Simulation summary

TiSi in No. 62, interstitial Li (Li_i) diffusion, setting with b shortest and a longest by optB86b-vdW on r²SCAN geometries (remark: not checked against measurements) → migration barrier Em (∥ [010]) 1.61 eV, migration energy for three-dimensional diffusion 2.03 eV, solution energy at the highest saddle point, relative to bulk Li 4.26 eV
clean Cu(111), one impact of a neutral 25 eV Kr atom, perpendicular incidence, nominal impact point 0.1 Å from the topmost Cu, incidence axis 0.10 Å from Cu in the top layer and 1.36 Å from Cu 2.1 Å below that layer, Ts = 0 K, depth zero at the host's topmost atom and increasing into the bulk by r²SCAN molecular dynamics (remark: one trajectory, not a mean) → kinetic energy of the target slab 78 fs into the simulation 13.72 eV, kinetic energy of the target slab 121.3 fs into the simulation 8.91 eV, kinetic energy of the target slab 206.9 fs into the simulation 5.83 eV, kinetic energy of the target slab 331.8 fs into the simulation 7.51 eV, kinetic energy of the target slab 459 fs into the simulation 4.04 eV, kinetic energy of the target slab 542.7 fs into the simulation 3.69 eV
amorphous ternary oxide containing indium and zinc in a mole ratio of 2 to 1, O atom (bonded to 2 In and 1 Zn; to 2 In and 2 Zn without the defect; 2.95 Å from the defect) at an O vacancy holding two H (charge +2; as one H on metal and a hydroxyl; the missing O was bonded to 3 In and 1 Zn; nearest metals In at 2.1 Å, In at 2.1 Å, In at 2.6 Å, Zn at 2.9 Å and In at 3.2 Å) by LAK on r²SCAN geometries (remark: such values missed their lab check; a learned potential made the glass) → ¹⁷O quadrupolar coupling constant C_Q 5.31 MHz
amorphous GeSe network, reaction Ge-Ge + H2 → Ge-H + H-Ge of one molecule with one Ge-Ge bond, average of 3 typical bonds by r²SCAN+rVV10 (remark: this method missed its lab check on reaction energies; a learned potential made the glass; many such bonds gave no path; at some sites it includes a lasting rearrangement of the glass) → reaction energy ΔE referenced to the isolated molecule and the bare glass, negative if favorable 0.63 eV